Simulation summary

BaCoSi<sub>2</sub> (Pmmn, #59); GGA-PBEsol; theoretical bandgap energy 0.0 eV
SrRu<sub>2</sub>Ge<sub>2</sub> (I4/mmm, #139); HSE06; theoretical bandgap energy 0.0 eV